Computed values

Ga2AuBi3 (P6/mmm), (11-20) surface, 5.4 Å film by PBE+D3(BJ) -> computed VBM–CBM gap 0.00 eV
(110)-oriented zinc-blende gallium arsenide surface, 10.0 Å thick by HSE06@PBE -> computed VBM–CBM gap 1.31 eV [lab value: bulk GaAs (F-43m): band gap = 1.43 eV (bulk)]